{"formula": "RbGd3F10", "sg": "P6_3mc", "xc": "HSE", "theoretical band gap [eV]": 9.2}
{"formula": "Ca2Pt4Sn3", "sg": "Cmce", "xc": "r²SCAN", "theoretical band gap [eV]": 0.0}
{"formula": "Li7UO6", "sg": "R3", "xc": "r²SCAN+U", "theoretical band gap [eV]": 2.8}
{"formula": "K2TlPu3O12", "sg": "R-3m", "xc": "r²SCAN+U", "theoretical band gap [eV]": 1.3}